Simulation summary

When Ca3PCl3 in Pm-3m (+3% biaxial strain in the (001) plane) is calculated with GGA-PBEsol (remark: without LO-TO splitting), the highest zone-center phonon frequency is 294 cm-1.